At the OFR2 level, Zn-site Ga in Ti2RuZn (space group #123) (substituted fraction x = 1/8) (remark: doubtful: it includes the strain energy of another functional's geometry) shows a substitution energy of -0.51 eV.

At the TM level, Hf-site Zr (15-fold site) in Hf3Se (space group #63) (substituted fraction x = 1/18) (remark: doubtful: it includes the strain energy of another functional's geometry) shows a substitution energy of -0.24 eV.